Simulation summary

ε-Bi2O3 (Pccn), +2% uniaxial strain along [100]
functional: DFT-HSE06
calculated lowest direct band-gap energy E_dir: 3.237 eV
median energy of optical transitions: 7.058 eV
measured: unstrained Bi2O3 (β, tetragonal, P-421c): band gap 2.58 eV

CS2 (P42/mnm), at 1.5 GPa
functional: HSE06+D3(BJ)
calculated lowest direct band-gap energy E_dir: 3.471 eV

ZrTe2O6 (P-3m1)
functional: DD-RSH-CAM
calculated lowest direct band-gap energy E_dir: 6.035 eV

K2CuAuC4 (P4/mmm), on the lattice of Rb2CuAuC4
functional: DSH
calculated lowest direct band-gap energy E_dir: 4.421 eV